DFT results

At the PBEsol level, diffusion of the pair of substitutional O and a vacancy on N sites along the (10-12) twin boundary in WC-type TaN (remark: not checked against measurements; not relaxed in its magnetic state) shows an energy change on moving the defect from bulk TaN to the boundary (negative if energetically favourable) of -2.88 eV.